4H-SiC in P63mc, Sc_Si–Va_C complex, 4H polytype, charge 0, spin 1/2, on the hexagonal site of C and the quasi-cubic site of Si, about Cs symmetry, nucleus: Si with 4 C at 1.88 to 1.89 Å, 6.28 Å from the atom with the most spin, mean of 2 alike by HSE06 (remark: the isotropic part lacks core polarization) → smallest-magnitude principal value of the ²⁹Si hyperfine tensor -13.0 MHz, median-magnitude eigenvalue of A(²⁹Si) -13.4 MHz, ²⁹Si principal hyperfine coupling constant of largest magnitude -16.7 MHz
Si, As_Si–Se_Si complex, charge 0, spin 1/2, about C3v symmetry, nucleus: Si with 3 Si at 2.33 to 2.34 Å and 1 Se at 2.41 Å, with the most spin, mean of 3 alike by HSE06 (remark: probably depends on the cell's size; the isotropic part lacks core polarization) → smallest-magnitude principal value of the ²⁹Si hyperfine tensor -16.0 MHz, median-magnitude eigenvalue of A(²⁹Si) -16.3 MHz, ²⁹Si principal hyperfine coupling constant of largest magnitude -50.6 MHz
α-Al2O3 in R-3c, C on O's site next to Si on Al's site, charge +2, spin 1/2, about C1 symmetry, nucleus: Si with 5 O at 1.78 to 1.92 Å and 1 C at 1.87 Å, part of the defect, 1.87 Å from the atom with the most spin by HSE06 (remark: the isotropic part lacks core polarization) → smallest-magnitude principal value of the ²⁹Si hyperfine tensor 40.0 MHz, median-magnitude eigenvalue of A(²⁹Si) 40.3 MHz, ²⁹Si principal hyperfine coupling constant of largest magnitude 42.3 MHz
HfSiO4 in I41/amd, point defect Co_Hf, charge -1, spin 2, about C2v symmetry, nucleus: Si with 4 O at 1.61 to 1.62 Å, 2.79 Å from the atom with the most spin by HSE06 (remark: the isotropic part lacks core polarization) → smallest-magnitude principal value of the ²⁹Si hyperfine tensor 1.76 MHz, median-magnitude eigenvalue of A(²⁹Si) 3.06 MHz, ²⁹Si principal hyperfine coupling constant of largest magnitude 3.87 MHz
β-Si3N4 in P63/m, Ge_Si–P_Si complex, charge 0, spin 1/2, about C1 symmetry, nucleus: Si with 4 N at 1.72 to 1.74 Å, 5.93 Å from the atom with the most spin by HSE06 (remark: this charge is never the stable one; the isotropic part lacks core polarization) → smallest-magnitude principal value of the ²⁹Si hyperfine tensor -24.2 MHz, median-magnitude eigenvalue of A(²⁹Si) -24.3 MHz, ²⁹Si principal hyperfine coupling constant of largest magnitude -28.4 MHz
zircon-type ZrSiO4, N_O–Va_O complex, charge 0, spin 1/2, about Cs symmetry, nucleus: Si with 4 O at 1.63 to 1.65 Å, 5.54 Å from the atom with the most spin by HSE06 (remark: this charge is never the stable one; the isotropic part lacks core polarization) → smallest-magnitude principal value of the ²⁹Si hyperfine tensor -10.7 MHz, median-magnitude eigenvalue of A(²⁹Si) -10.8 MHz, ²⁹Si principal hyperfine coupling constant of largest magnitude -12.1 MHz
zinc-blende Si0.5Ge0.5, point defect Au_Si, an ordered alloy, charge 0, spin 1/2, about Cs symmetry, nucleus: Si with 4 Ge at 2.40 to 2.42 Å, 4.5 Å from the atom with the most spin, mean of 2 alike by HSE06 (remark: not the lowest state that a search found; the ground state is unsure; sensitive to the k-mesh; the isotropic part lacks core polarization) → smallest-magnitude principal value of the ²⁹Si hyperfine tensor -8.88 MHz, median-magnitude eigenvalue of A(²⁹Si) -9.40 MHz, ²⁹Si principal hyperfine coupling constant of largest magnitude -15.0 MHz
AlN, Si_Al–Zn_Al complex, charge +1, spin 1/2, about C1 symmetry, nucleus: Si with 4 N at 1.74 to 1.79 Å, part of the defect, 3.76 Å from the atom with the most spin by HSE06 (remark: the isotropic part lacks core polarization) → smallest-magnitude principal value of the ²⁹Si hyperfine tensor 0.98 MHz, median-magnitude eigenvalue of A(²⁹Si) 1.61 MHz, ²⁹Si principal hyperfine coupling constant of largest magnitude 1.70 MHz
sinoite (Si2N2O), C_N–N_O complex, charge -1, spin 1/2, about C1 symmetry, nucleus: Si with 4 N at 1.62 to 1.77 Å, 4.38 Å from the atom with the most spin by HSE06 (remark: the isotropic part lacks core polarization) → smallest-magnitude principal value of the ²⁹Si hyperfine tensor -22.7 MHz, median-magnitude eigenvalue of A(²⁹Si) -22.8 MHz, ²⁹Si principal hyperfine coupling constant of largest magnitude -30.2 MHz
alpha-quartz SiO2 in P3221, As on Si's site next to Ga on Si's site, charge +1, spin 1/2, about C1 symmetry, nucleus: Si with 4 O at 1.59 to 1.70 Å, 1.7 Å from the atom with the most spin by HSE06 (remark: HSE06, which gave the structure, may spread the hole too far; the isotropic part lacks core polarization) → smallest-magnitude principal value of the ²⁹Si hyperfine tensor 29.0 MHz, median-magnitude eigenvalue of A(²⁹Si) 30.4 MHz, ²⁹Si principal hyperfine coupling constant of largest magnitude 31.7 MHz